Computed values

| Compound | Space group | Functional | Remark | Result |
|---|---|---|---|---|
| BiOsSe | P21/c | HSE06 hybrid DFT | - | calculated least direct gap 1.44 eV; calculated band gap with spin-orbit coupling 1.05 eV; calculated least direct gap with spin-orbit coupling 1.24 eV |
| Co5Cr3O16 | Cm | r²SCAN+U | - | plasma frequency 0.48 eV; rms Fermi velocity 0.79 ×10⁵ m/s; resistivity times mean free path 182 ×10⁻¹⁶ Ω m²; lowest plasma frequency 0.25 eV; highest plasma frequency 0.57 eV; resistivity times mean free path along best axis 130 ×10⁻¹⁶ Ω m² |
| NdV2O6(IO3) | Pbcm | r²SCAN shifted to the HSE06 gap | 4f levels left out | onset of direct absorption at 1 per μm 3.99 eV; calculated onset above band gap 0.09 eV; onset of direct absorption at 10 per μm 4.39 eV; direct absorption at 589 nm 0.00 per μm; efficiency of an ideal solar cell 0.5 μm thick by direct absorption 0.0 % |
| Co3Sn2Se2 | R-3m | r2SCAN meta-GGA | - | mean interband ε2 from 800 to 2500 nm 20 |
| VFeRhIr | I-4m2 | r2SCAN meta-GGA | - | states at the Fermi level 0.73 per eV per atom |
| ZrTi2S | Pnma | r2SCAN meta-GGA | - | unscreened plasma energy of free electrons 2.18 eV; lowest plasmon 19.80 eV; sunlight absorbed by an opaque piece 43 %; daylight through a 10 nm film 19 %; width of hyperbolic range 0.00 eV; mean interband ε2 from 800 to 2500 nm 42 |
| Mg6GaSn2 | Immm | r2SCAN meta-GGA | - | mean Bader basin volume (Mg) 8.3 Å³; mean Bader basin volume (Ga) 53.8 Å³; mean Bader basin volume (Sn) 59.0 Å³ |
| C4H10N12O2 | Cc | r²SCAN+rVV10 | - | electrons per atom (filled shells, C 2p) 2.1; band centre from the valence band top (filled shells, C 2p) -6.09 eV; electrons per atom (filled shells, H 1s) 0.5; band centre from the valence band top (filled shells, H 1s) -7.52 eV; electrons per atom (filled shells, O 2p) 4.2; band centre from the valence band top (filled shells, O 2p) -4.25 eV |